Calculated properties

When AgAlO2 [Pna21] is calculated with DFT-PBEsol, the absorption edge at α = 10 μm⁻¹ is 3.566 eV, the spectral reflectance at 589 nm is 13.62 %, the index of refraction n for 589 nm light is 2.154, the imaginary part of the refractive index at 589 nm is 0.165, the index of refraction n for 193 nm light is 2.076 and the imaginary part of the refractive index at 193 nm is 0.887. When triclinic S [P-1] (under an applied pressure of 1 GPa) is calculated with HSE06+D3(BJ), the absorption edge at α = 10 μm⁻¹ is 3.467 eV, the spectral reflectance at 589 nm is 19.32 %, the index of refraction n for 589 nm light is 2.569, the imaginary part of the refractive index at 589 nm is 0.000, the index of refraction n for 193 nm light is 1.927 and the imaginary part of the refractive index at 193 nm is 1.245. Experimentally, S (orthorhombic sulphur, Fddd) at ambient pressure has a refractive index of 2.077 (single crystal, at 589 nm, mean of the principal indices). We ran DFT-PBEsol on BaSrTl2I6 [R3] (+1.5% uniaxial strain along [0001]) and found that its absorption edge at α = 10 μm⁻¹ is 3.611 eV, its spectral reflectance at 589 nm is 15.43 %, its index of refraction n for 589 nm light is 2.294, its imaginary part of the refractive index at 589 nm is 0.000, its index of refraction n for 193 nm light is 1.376 and its imaginary part of the refractive index at 193 nm is 1.415. We ran HSEsol on Cs2MgCdAg2S4 [C222] and found that its absorption edge at α = 10 μm⁻¹ is 4.014 eV, its spectral reflectance at 589 nm is 14.22 %, its index of refraction n for 589 nm light is 2.211, its imaginary part of the refractive index at 589 nm is 0.000, its index of refraction n for 193 nm light is 2.074 and its imaginary part of the refractive index at 193 nm is 1.363. When BiCl3 [Pmmn] is calculated with r²SCAN+D3(BJ), the absorption edge at α = 10 μm⁻¹ is 4.013 eV, the spectral reflectance at 589 nm is 15.69 %, the index of refraction n for 589 nm light is 2.312, the imaginary part of the refractive index at 589 nm is 0.000, the index of refraction n for 193 nm light is 1.482 and the imaginary part of the refractive index at 193 nm is 1.721. When rhombohedral KRuBi<sub>2</sub>O<sub>6</sub> [R3] is calculated with TM (remark: doubtful), the absorption edge at α = 10 μm⁻¹ is 1.176 eV, the spectral reflectance at 589 nm is 23.62 %, the index of refraction n for 589 nm light is 2.512, the imaginary part of the refractive index at 589 nm is 0.907, the index of refraction n for 193 nm light is 1.520 and the imaginary part of the refractive index at 193 nm is 1.755. When orthorhombic AgAuS [Ima2] is calculated with HSE06+D3(BJ), the absorption edge at α = 10 μm⁻¹ is 2.095 eV, the spectral reflectance at 589 nm is 31.04 %, the index of refraction n for 589 nm light is 3.442, the imaginary part of the refractive index at 589 nm is 0.482, the index of refraction n for 193 nm light is 1.727 and the imaginary part of the refractive index at 193 nm is 1.687. When tetragonal Be<sub>4</sub>MgTe<sub>5</sub> [I-4m2] is calculated with PBEsol0, the absorption edge at α = 10 μm⁻¹ is 4.786 eV, the spectral reflectance at 589 nm is 18.73 %, the index of refraction n for 589 nm light is 2.526, the imaginary part of the refractive index at 589 nm is 0.000, the index of refraction n for 193 nm light is 3.550 and the imaginary part of the refractive index at 193 nm is 2.964. When paraelectric PbBi<sub>2</sub>Ta<sub>2</sub>O<sub>9</sub> (in the unit cell of BaBi<sub>2</sub>Ta<sub>2</sub>O<sub>9</sub>) is calculated with DFT-PBEsol, the absorption edge at α = 10 μm⁻¹ is 3.433 eV, the spectral reflectance at 589 nm is 22.96 %, the index of refraction n for 589 nm light is 2.840, the imaginary part of the refractive index at 589 nm is 0.000, the index of refraction n for 193 nm light is 1.851 and the imaginary part of the refractive index at 193 nm is 2.193. When thortveitite-type Sc<sub>2</sub>Ge<sub>2</sub>O<sub>7</sub> (under an applied pressure of 12 GPa) is calculated with DFT-PBEsol, the absorption edge at α = 10 μm⁻¹ is 5.135 eV, the spectral reflectance at 589 nm is 11.69 %, the index of refraction n for 589 nm light is 2.039, the imaginary part of the refractive index at 589 nm is 0.000 and the imaginary part of the refractive index at 193 nm is 0.876. Experimentally, Sc2Ge2O7 (C2/m) at ambient pressure has a refractive index of 1.847. We ran hybrid DFT (HSE06) on orthorhombic Be<sub>2</sub>Zn<sub>2</sub>STe<sub>3</sub> [Pmm2] (under an applied pressure of 1 GPa) and found that its absorption edge at α = 10 μm⁻¹ is 3.815 eV, its spectral reflectance at 589 nm is 20.78 %, its index of refraction n for 589 nm light is 2.675, its imaginary part of the refractive index at 589 nm is 0.000, its index of refraction n for 193 nm light is 2.647 and its imaginary part of the refractive index at 193 nm is 2.784. When BaAlInPo4 [P4222] is calculated with DFT (r2SCAN), the absorption edge at α = 10 μm⁻¹ is 1.995 eV, the spectral reflectance at 589 nm is 38.62 %, the index of refraction n for 589 nm light is 4.104, the imaginary part of the refractive index at 589 nm is 0.833, the index of refraction n for 193 nm light is 1.246 and the imaginary part of the refractive index at 193 nm is 2.032.